Computed values

1. AgSbSe2 (space group Fd-3m): r2SCAN with spin-orbit coupling spin splitting at the valence edge in r2SCAN 0.000 meV, Rashba coefficient of the valence edge in r2SCAN 0.00 eV Å, spin splitting at the conduction edge in r2SCAN 0.000 meV, Rashba coefficient of the conduction edge in r2SCAN 0.00 eV Å, valley splitting of the valence edge in r2SCAN 0.000 meV
2. Sb2O3 (space group Fd-3m): r2SCAN with spin-orbit coupling spin splitting at the valence edge in r2SCAN 0.000 meV, Rashba coefficient of the valence edge in r2SCAN 0.00 eV Å, split-off energy of the conduction edge in r2SCAN 0.110 eV, spin splitting at the conduction edge in r2SCAN 0.000 meV, Rashba coefficient of the conduction edge in r2SCAN 0.00 eV Å